Calculated properties

According to DFT-r2SCAN, Be (P63/mmc) (+5.4% shear strain between [0001] and [11-20]) has an electron-phonon resistivity at 300 K of 3 μΩ-cm. Measurements on unstrained Be (P63/mmc) find a resistivity of 4.2 μΩ cm (293 K).

According to DFT-r2SCAN, Cu2MgSi2Y (P-3m1, No. 164) (on the lattice of MgYPt2Si2) has an electron-phonon resistivity at 300 K of 27 μΩ-cm.